DFT results

the RPA on formation and cohesion (on r2SCAN's orbitals) run on Ba-Al compound BaAl4 (I4/mmm) finished: RPA formation energy = -0.34 eV per atom, cohesive energy in the random-phase approximation = 3.28 eV per atom; vs observed: formation enthalpy -28 kcal/mol (298 K)
r2SCAN+rVV10 run on silver aluminum sulfide (AgAlS2) (R-3m) finished: net spin moment = 0.00 μ_B/atom
r2SCAN+rVV10 run on GaAsO4 (P2/c) finished: shear modulus G = 26 GPa, modulus of elasticity = 62 GPa
DFT (r2SCAN) run on palladium boride (Pd7B4) (C2/c) finished: density = 9.69 g/cm^3, energy relative to the most stable decomposition products = 76 meV per atom, E_coh = 5.03 eV per atom, DOS at EF = 0.24 per eV per atom
DFT (r2SCAN) run on LaNi2B2C (I4/mmm) finished: net spin moment = 0.00 μ_B/atom
DFT (r2SCAN) run on lithium gallium nitride (Li3GaN2) (Ia-3) finished: compression modulus = 108 GPa
DFT (r2SCAN) run on yttrium aluminum carbide (Y2Al2C3) (R-3m) finished: cell volume per atom = 13.9 Å³/atom
r2SCAN+rVV10 run on lithium copper iodide (Li2CuI3) (Cmc2_1) finished: ΔHf = -0.95 eV per atom
vdW-DF-cx run on SiTe2 (P-3m1), (10-11) surface plane finished: work function = 5.16 eV
DFT (r2SCAN) run on C15 PrPt2, (331) surface plane finished: work function = 3.43 eV
DFT (PBEsol) run on copper beryllium aluminum oxide (CuBe3AlO5) (P6_3mc), (11-21) surface plane (remark: may be polar) finished: specific surface energy = 1.69 J m⁻²
r2SCAN+rVV10 run on Nb-V compound Nb3V (Fm-3m), (111) surface plane finished: specific surface energy = 2.84 J m⁻²
DFT (r2SCAN) run on Hf4O7(CO3) (P2_1) finished: net spin moment = 0.00 μ_B/atom
DFT (r2SCAN) run on Co3Rh2Pd4 (Cm) finished: net spin moment = 1.12 μ_B/atom
rev-vdW-DF2 run on indium telluride (InTe2) (P-3m1) finished: density = 6.72 g/cm^3, energy relative to the most stable decomposition products = 69 meV per atom, DOS at EF = 0.57 per eV per atom
r2SCAN+rVV10 run on CaCd2BeTe4 (I-4) finished: cell volume per atom = 33.1 Å³/atom